Computed values

| Compound | Case | Method | Remark | ¹⁷O C_Q [MHz] |
|---|---|---|---|---|
| amorphous InGaZnO4 of low density (5.24 g/cm³) | O atom (bonded to 2 Ga and 1 Zn; 2.94 Å from the defect) at an O vacancy holding one H (charge +1; as H on metal; the missing O was bonded to 2 Ga and 2 Zn; nearest metals Ga at 1.8 Å, Ga at 1.9 Å, Zn at 2.6 Å, Zn at 3.3 Å and Zn at 3.6 Å) | HSE06 on r2SCAN geometries | such values missed their lab check; a learned potential made the glass | 5.35 |